Computed values

Task: estimate the HSE06 result for molybdenum replacing gallium in wurtzite gallium(III) nitride (net charge +2, electron spin 1/2, roughly Cs local symmetry).
Answer: spin population summed over all Ga atoms 0.09 electrons, spin population summed over all Mo atoms 0.76 electrons and spin population summed over all N atoms 0.16 electrons